First-principles data

* Pd1 Pt1 Rh1 Y1 (space group Pmmm, #47): MACE-MPA-0 (machine-learned potential) volume 17.6 Å³/atom